Computed values

compound & case & method & remark & result \\
\hline
amorphous indium zinc oxide with an atomic In:Zn ratio of 1:5 & O atom (bonded to 4 Zn; 3.33 Å from the defect) at an O vacancy (charge +2; the missing O was bonded to 4 Zn; nearest metals Zn at 2.0 Å, Zn at 2.1 Å, Zn at 2.3 Å, Zn at 2.5 Å and Zn at 3.3 Å) & r2SCAN & such values missed their lab check; a learned potential made the glass; includes a lasting rearrangement of the glass; the sign means little, as η is near 1 & quadrupole coupling C_Q of ¹⁷O 2.88 MHz; field-gradient asymmetry η 1 \\
hydroxylated α-Al$_{2}$O$_{3}$(0001) surface with 15.3 bridging OH groups per nm² & C atom (bonded to 2 H, O and C; one of 5 alike) of intact adsorbed Ta(OEt)5, adsorbed at an areal density of 0.73/nm² & PBEsol ΔSCF on r2SCAN+rVV10 geometries & not checked against measurements & core-level C 1s binding-energy shift (relative to C bonded to 2 H, O and C in gaseous Ta(OEt)5) -0.99 eV \\
oxygen vacancy (V_O) close to the interface between amorphous La$_{2}$O$_{3}$ and amorphous SiO$_{2}$ & 0.5 Å into the a-La$_{2}$O$_{3}$ from interface 1 & r2SCAN & one site in one model; shallow levels aren't counted; a nearby site is lower; a lower state of another sort isn't counted; a lower structure may be missing & stable charge with the Fermi level at the VBM of amorphous La2O3 2 e; stable charge with the Fermi level at the CBM of amorphous La2O3 0.00 e \\
amorphous indium zinc oxide with an atomic In:Zn ratio of 1:3 & O atom (bonded to 2 In and 2 Zn; 3.64 Å from the defect) at interstitial H (charge -1; as a hydroxyl; nearest metals In at 2.4 Å, In at 2.5 Å, Zn at 2.6 Å, Zn at 2.8 Å and In at 3.0 Å) & r2SCAN & such values missed their lab check; a learned potential made the glass; it may ionize in a larger cell; metals trap two of the electrons, and in HSE06 such forms are almost never as stable as charge +1 & quadrupole coupling C_Q of ¹⁷O 3.55 MHz; field-gradient asymmetry η 0.29 \\